At the r2SCAN+rVV10, quasi-harmonic to first order level, Cs2HgSnS4 in P21/c shows a r²SCAN orientation-averaged coefficient of linear thermal expansion at 300 K of 27.9 ppm/°C, a r2SCAN Grüneisen parameter γ at 300 K of 0.93 and an isochoric temperature derivative of pressure at 300 K from r2SCAN of 1.10 MPa/K.
At the r2SCAN, quasi-harmonic to first order level, BaSrAlTaO6 in F-43m, no. 216 shows a r²SCAN orientation-averaged coefficient of linear thermal expansion at 300 K of 8.2 ppm/°C, a mean linear CTE (300–1000 K, r2SCAN) of 9.6 ppm/°C, a r2SCAN Grüneisen parameter γ at 300 K of 1.67 and an isochoric temperature derivative of pressure at 300 K from r2SCAN of 4.38 MPa/K.
At the r2SCAN, quasi-harmonic to first order level, CsPaO3 in Pm-3m, no. 221 shows a r²SCAN orientation-averaged coefficient of linear thermal expansion at 300 K of 8.8 ppm/°C, a mean linear CTE (300–1000 K, r2SCAN) of 9.5 ppm/°C, a r2SCAN Grüneisen parameter γ at 300 K of 1.75 and an isochoric temperature derivative of pressure at 300 K from r2SCAN of 3.67 MPa/K.
Experiment gives TiNi (phase not stated) a linear thermal expansion coefficient of 6.6 10⁻⁶/K (martensite phase). At the r2SCAN, quasi-harmonic to first order level, base-centered orthorhombic (BCO) titanium nickelide shows a r²SCAN orientation-averaged coefficient of linear thermal expansion at 300 K of 9.9 ppm/°C, a mean linear CTE (300–1000 K, r2SCAN) of 10.6 ppm/°C, a r2SCAN Grüneisen parameter γ at 300 K of 1.66 and an isochoric temperature derivative of pressure at 300 K from r2SCAN of 4.76 MPa/K.